hexagonal Ga₂AuBi₃ (P6/mmm, #191) was studied in PET-OMat-S (machine-learned potential), where its volume equals 26.3 Å^3/atom.